PBE+D3(BJ) run on NbWS4 (niobium tungsten sulfide) (Cm, No. 8) finished: mean spacing of the layers = 5.887 Å